- Na2LiAu3C6 [#155]: sX-LDA (remark: doubtful: it includes the strain energy of another functional's geometry) energy of mixing from LiAuC2 and NaAuC2 in the P-6m2 structure 2.574 meV/atom